Calculated properties

[rev-vdW-DF2//r2SCAN+rVV10] bare Cu(111), reaction HfCp(NMe2)3 → Hf(C5H5)(NMe2)2* + NMe2* (HfCp(NMe2)3 = (cyclopentadienyl)tris(dimethylamido)hafnium) at a full inhibitor layer of benzotriazole (bound by benzotriazole → C6H4N3* + ½ H2; 4.7 per nm²), 1.48 nm² cell (remark: not checked against measurements; a surface atom is drawn up, over an unknown barrier; from a constrained structure, not a true saddle): transition-state energy relative to the separated reactants = 3.03 eV, reaction barrier from the adsorbed state = 3.59 eV, shift of the transition-state energy by the inhibitor, inhibited less uninhibited surface, each at its best site = 3.23 eV
[HSE06-D3(BJ)//r2SCAN+rVV10] amorphous SiO2 with 4.1 OH per nm², reaction O-[C3H9Si]* + MoO2Cl2 → O-MoO2Cl* + [C3H9Si]Cl at a full inhibitor layer of (diethylamino)trimethylsilane (bound by SiMe3(NEt2) + H* → SiC3H9* + C4H11N; 2.8 per nm²), less one molecule per cell,, 1.45 nm² cell (remark: not checked against measurements; one patch of a glass that a learned potential made; the slab has a lower form): transition-state energy relative to the separated reactants = 0.97 eV, reaction barrier from the adsorbed state = 1.60 eV, ΔE, separated reactants → adsorbed products = -0.47 eV, energy of the separated products relative to the separated reactants = 0.23 eV
[rev-vdW-DF2//r2SCAN+rVV10] clean W(110), reaction Mo(NMe2)4 → Mo(NMe2)3* + NMe2* (Mo(NMe2)4 = tetrakis(dimethylamido)molybdenum) at a full inhibitor layer of bis(dimethylamino)dimethylsilane (bound by SiMe2(NMe2)2 → SiC4H12N* + C2H6N*; 1.3 per nm²), 1.48 nm² supercell (remark: not checked against measurements; the inhibitors move aside, over an unknown barrier): transition-state energy relative to the separated reactants = 1.94 eV, reaction barrier from the adsorbed state = 2.51 eV, shift of the transition-state energy by the inhibitor, inhibited less uninhibited surface, each at its best site = 6.18 eV
[RPBE//r2SCAN+rVV10] clean Mo(110), reaction Si(nPr)(OMe)3 → SiC5H13O2* + CH2O* + H* (in which further bonds part too; Si(nPr)(OMe)3 = trimethoxy(propyl)silane), 1.12 nm² supercell (remark: r2SCAN+rVV10 missed its lab check on barriers): transition-state energy relative to the separated reactants = 0.98 eV, highest barrier measured from an on-path minimum = 0.61 eV
[optB88-vdW//r2SCAN+rVV10] a-Ta₂O₅ (4.7 OH/nm²), reaction O-[C5H13O2Si]* + HfCl4 → O-HfCl3* + [C5H13O2Si]Cl at a full inhibitor layer of trimethoxy(propyl)silane (bound by Si(nPr)(OMe)3 + H* → SiC5H13O2* + CH4O; 1.6 per nm²), less one molecule per cell,, 1.27 nm² supercell (remark: not checked against measurements; one patch of a glass that a learned potential made; the slab has a lower form): transition-state energy relative to the separated reactants = 0.73 eV, reaction barrier from the adsorbed state = 2.48 eV, ΔE, separated reactants → adsorbed products = -0.95 eV, energy of the separated products relative to the separated reactants = 0.27 eV
[rev-vdW-DF2//r2SCAN+rVV10] amorphous Al2O3 with 7.2 OH per nm², reaction O-[C4H12NSi]* + MoOF4 → O-MoOF3* + [C4H12NSi]F at a full inhibitor layer of bis(dimethylamino)dimethylsilane (bound by SiMe2(NMe2)2 + H* → SiC4H12N* + C2H7N; 1.8 per nm²), less one molecule per cell,, 1.11 nm² cell (remark: not checked against measurements; from a constrained structure, not a true saddle; one patch of a glass that a learned potential made; other bonds change too; the slab has a lower form): transition-state energy relative to the separated reactants = -0.73 eV
[r2SCAN+rVV10] bare TiN(100), reaction [C4H9O3P]H* + Ru(EtCp)(dmpd) → [C4H9O3P]Ru(EtCp)* + Hdmpd (Ru(EtCp)(dmpd) = (2,4-dimethylpentadienyl)(ethylcyclopentadienyl)ruthenium) at a full inhibitor layer of butylphosphonic acid (bound by BuPO3H2 → PC4H10O3* + ½ H2; 5.6 per nm²), 1.78 nm² cell (remark: not checked against measurements; from a constrained structure, not a true saddle): transition-state energy relative to the separated reactants = 8.29 eV
[rev-vdW-DF2//r2SCAN+rVV10] a-Si₃N₄ with 4.3 NH₂/nm² and 4.3 NH/nm², reaction [C2H3O2]* + HfCl4 → Cl* + [C2H3O2]HfCl3 at a full inhibitor layer of acetic acid (bound by AcOH + NH2* → C2H3O2* + NH3; 4.3 per nm²), less one molecule per cell,, 1.16 nm² supercell (remark: not checked against measurements; its edge-sharing tetrahedra may be unusually reactive; one patch of a glass that a learned potential made; the slab has a lower form): transition-state energy relative to the separated reactants = 0.44 eV, reaction barrier from the adsorbed state = 2.21 eV, ΔE, separated reactants → adsorbed products = -1.00 eV, energy of the separated products relative to the separated reactants = 0.02 eV
[rev-vdW-DF2//r2SCAN+rVV10] clean Ru(0001), reaction Hf(NMe2)4 → C8H23HfN4* + H* (by C-H scission; Hf(NMe2)4 = tetrakis(dimethylamido)hafnium) at a full inhibitor layer of acetic acid (bound by AcOH → C2H3O2* + ½ H2; 7.6 per nm²), 1.57 nm² supercell (remark: not checked against measurements; a higher saddle may lie on the way; the inhibitors move aside, over an unknown barrier): transition-state energy relative to the separated reactants = 2.51 eV, reaction barrier from the adsorbed state = 3.00 eV, shift of the transition-state energy by the inhibitor, inhibited less uninhibited surface, each at its best site = 5.35 eV
[rev-vdW-DF2//r2SCAN+rVV10] Cu₂O(100) surface bearing 5.6 bridging OH groups per nm², representing the native oxide of copper, reaction Zr(NMe2)4 → Zr(NMe2)3* + NMe2* (with further changes of bonds; Zr(NMe2)4 = tetrakis(dimethylamido)zirconium), 1.43 nm² supercell (remark: r2SCAN+rVV10 missed its lab check on barriers; crowded by its periodic images; the saddle may be that of another motion): transition-state energy relative to the separated reactants = -0.63 eV
[r2SCAN+rVV10] a-HfO₂ (6.7 OH/nm²), reaction O-H* + HfCl4 → O-HfCl3* + HCl at a full inhibitor layer of butylamine (bound by BuNH2 + OH* → C4H10N* + H2O; 4.2 per nm²), less one molecule per cell,, 1.19 nm² supercell (remark: not checked against measurements; an unconfirmed saddle; one patch of a glass that a learned potential made): transition-state energy relative to the separated reactants = -0.94 eV, reaction barrier from the adsorbed state = 1.09 eV, shift of the transition-state energy by the inhibitor, inhibited less uninhibited surface, each at its best site = 0.70 eV
[r2SCAN+rVV10] amorphous porous organosilicate (SiCOH) with a 2:3 molar ratio of methyl groups to silicon (Si₂₇C₁₈O₄₅H₅₄ structural model), reaction Si-O + HBr → Si-Br + H-O of one molecule with one Si-O bond, one bond chosen for a low TS, 1.64 Å long, coordination 3 O + 1 C at the attacked Si and 2 Si at the leaving O, angle at that O 133° (remark: barely checked against measurements; the glass is a bond-switching model; probably about 0.2 eV too low, to judge by coupled cluster on molecules): E(TS) − E(free molecule) − E(empty glass) = 0.86 eV, transition-state energy above the molecule's lowest state beside the bond = 1.27 eV